Compound	Symmetry	Theory	CIELAB lightness L*	CIE 1976 a* coordinate	Yellowness (b*)	Colour coordinate C* (CIELAB)
LaMgRh4	No. 216	r²SCAN	82	4	3	5
Hf4GaSiC2	No. 187	r²SCAN	75	2	4	5